First-principles data

zinc-blende SiGe [F-43m], interstitial H next to interstitial O, an ordered alloy, charge 0, spin 1/2, about Cs symmetry, nucleus: Ge with 3 Si at 2.38 to 2.39 Å and 1 O at 2.60 Å, with the most spin by DD-PBE0 on HSE06 geometries (remark: this charge is never the stable one; the isotropic part lacks core polarization) → isotropic component of the germanium-73 hyperfine tensor -96.4 MHz, ⁷³Ge axial hyperfine parameter b (defined by A∥ = a + 2b) -20.2 MHz
diamond-cubic germanium [Fd-3m], Ge vacancy, at the measured lattice, charge -3, spin 1/2, about C1 symmetry, nucleus: Ge with 4 Ge at 2.46 to 2.51 Å, 5.68 Å from the atom with the most spin by DD-PBE0 on HSE06 geometries (remark: probably depends on the cell's size; sensitive to the k-mesh; the isotropic part lacks core polarization) → isotropic component of the germanium-73 hyperfine tensor -4.57 MHz, ⁷³Ge axial hyperfine parameter b (defined by A∥ = a + 2b) -1.09 MHz